Simulation summary

formula  symmetry  system  method  vibrational energy ħω of P in the fixed host (lowest of three modes) [meV]  vibrational energy ħω of P in the fixed host (middle of three modes) [meV]  vibrational energy ħω of P in the fixed host (highest of three modes) [meV]
TiSi2 (titanium disilicide)  Fddd  interstitial P atom, a further low-energy defect structure, host Si dislodged to an off-lattice position by P taking its site, 5 Ti and 8 Si around the P atom, which lies 0.04 Å from the closest ideal Si site  DFT (r2SCAN)  28  31  39